{"compound": "Ba8 Cu1 Pd3", "space_group": "R-3m", "system": "Ni_Pd, 1-in-6 replacement", "method": "PET-OMat-S (machine-learned potential)", "energy of substitution [eV]": 1.40}
{"compound": "Ag1 F12 P2", "system": "As_P in a sheet, 1-in-6 replacement", "method": "LDA", "remark": "doubtful: it includes the strain energy of another functional's geometry", "energy of substitution [eV]": 3.66}
{"compound": "(110) Al1 Cu2 Ta1 surface", "space_group": "P4/mmm", "system": "4.0 Å thick", "method": "HSE06", "electron work function [eV]": 4.27}
{"compound": "Pd1 Sb1 Sr1", "space_group": "I4_1md", "system": "neutral V_Sr, 30-atom cell, μi = μi(pure element)", "method": "SG4", "remark": "doubtful: it includes the strain energy of another functional's geometry", "formation energy [eV]": 4.10}
{"compound": "Sc1 Si1 Te3", "space_group": "P-31m", "system": "2D sheet, 1 layer thick", "method": "HSE06+D3", "theoretical direct band gap [eV]": 1.774}
{"compound": "B8 C4 S1 Se3", "space_group": "C2", "method": "r2SCAN", "formation energy [eV/atom]": -0.04}
{"compound": "Co1 Sn8", "space_group": "P31m", "method": "SG4", "electronic DOS in a window of about ±0.4 eV centered on the Fermi energy [states/eV per atom]": 0.581}
{"compound": "(0001) Nb3 W1 surface", "space_group": "R-3m", "system": "5.6 Å thick", "method": "r2SCAN+SOC", "theoretical band gap [eV]": 0.00}
{"compound": "C3 Hf2 Nb1 W1", "space_group": "P-1", "method": "r2SCAN", "mean separation ⟨d⟩ between niobium and its 4 closest neighbors [Å]": 2.177}
{"compound": "Al1 Ge3 La2 Rh4", "space_group": "P-4m2", "system": "neutral Al_La, 40-atom cell, μi = μi(pure element)", "method": "MACE-MPA-0 (machine-learned potential)", "formation energy [eV]": 3.20}
{"compound": "Hf3ZrS5Te3", "space_group": "Pm", "system": "neutral S vacancy (site 3 of 5), 24-atom cell", "method": "HSE06+D3(BJ)", "theoretical E_gap (HOMO-LUMO) [eV]": 0.000, "M_tot per cell [μ_B]": 2, "largest on-site spin moment [μ_B]": 0.357}
{"compound": "(110) As2 Ba1 Cd1 Sr1 surface", "space_group": "Cmc2_1", "system": "8.7 Å thick", "method": "r2SCAN", "E_surf [J m-2]": 0.85}
{"compound": "Na2AgAsS4", "space_group": "I-4", "system": "neutral S-on-Ag antisite, 32-atom cell", "method": "r2SCAN", "M_tot per cell [μ_B]": 0.998, "largest on-site spin moment [μ_B]": 0.168}
{"compound": "(010) α-BaCu2Se2 surface", "system": "8.3 Å thick", "method": "r2SCAN", "EA [eV]": 2.54}
{"compound": "antiperovskite Ca3TlN", "system": "Na_Ca, 1-in-24 replacement", "method": "r2SCAN+SOC", "remark": "doubtful", "electronic DOS in a window of about ±0.4 eV centered on the Fermi energy [states/eV per atom]": 0.585}
{"compound": "mercury(II) telluride (HgTe)", "space_group": "P3_221", "system": "Mg_Hg, dopant: Mg, 8.33%", "method": "LDA", "theoretical largest eigenvalue gap in the neighborhood of the Fermi level [eV]": 0.655, "theoretical E_gap (HOMO-LUMO) [eV]": 0.655, "measured": "undoped HgTe (phase not stated): band gap = 0.0 eV (zero-gap material)"}